Simulation summary

Bi12In19IrO48 [R-3, no. 148] (no spin) was studied in r2SCANh, where its computed least direct gap equals 2.54 eV and its density equals 8.00 g/cm³.